DFT results

Calculations on monoclinic CoSn2I6 (C2/m) with SCAN+rVV10 (remark: doubtful: it includes the strain energy of another functional's geometry) yield a formation energy from the elements of -0.59 eV/atom.

Calculations on trigonal WMoSe3Te (P3m1) with vdW-DF2 yield a formation energy from the elements of -0.36 eV/atom.

With PBEsol, we obtain for rhombohedral YAl2Ga2N5 (R3m) a formation energy from the elements of -0.98 eV/atom.

With MACE-MPA-0 (machine-learned potential), we obtain for orthorhombic Pb3CdSn2S6 (Amm2) a formation energy from the elements of -0.48 eV/atom.